{"formula": "Pd3Ca7O12", "sg": "C2, #5", "xc": "DFT-r2SCAN", "magnetic moment [μB/atom]": 0.00}
{"formula": "Zr7Ba2O16", "sg": "R-3, #148", "xc": "Boltzmann equation in r2SCAN", "fraction of the phonon thermal conductivity carried by interband tunneling at 300 K (r2SCAN BTE) [%]": 13.83, "anisotropy factor κ_lat(max)/κ_lat(min) at T = 300 K from the BTE with the r2SCAN meta-GGA": 1.33, "κ_lat along the lowest-conductivity axis (T = 300 K, BTE, r²SCAN) [W/(m K)]": 4.46, "mean phonon Γ/ω at 300 K (r2SCAN BTE) [%]": 2.55, "average lattice thermal conductivity at 300 K (r2SCAN) [W/(m K)]": 5}
{"formula": "post-titanite CaGe2O5", "xc": "r2SCANh", "remark": "without LO-TO splitting", "maximum zone-center phonon frequency (no LO-TO splitting) [cm⁻¹]": 811}
{"formula": "chalcopyrite CuBSe2", "sg": "I-42d", "xc": "DFT-HSE06", "computed direct band gap [eV]": 2.39, "computed band gap with SOC [eV]": 2.35}
{"formula": "SnSiAs2", "sg": "R3m, #160", "xc": "r2SCAN+rVV10", "E_f [eV atom⁻¹]": 0.00}
{"formula": "Ir2AgTe4", "sg": "P-3m1, #164", "xc": "r2SCAN+rVV10", "bulk modulus B0 [GPa]": 73}
{"formula": "Ti2Y2O5S2", "sg": "I4/mmm, #139", "xc": "r2SCAN+rVV10", "crystal density [g/cm3]": 4.28, "energy relative to competing phases [meV per atom]": -31, "atomisation energy per atom [eV atom⁻¹]": 6.78}
{"formula": "In7Si2O8", "sg": "Fm-3m, #225", "xc": "DFT-PBEsol", "E_f [eV atom⁻¹]": -1.45}